At the DFT (r2SCAN) level, trigonal CaZnO2 [P3121, trigonal] shows a mean atomic volume of 13.7 Å3/atom.